HSE06+D3 gives SrOBr in C2/m, monoclinic (on the lattice of CaOBr) a calculated minimum direct band gap of 5.048 eV.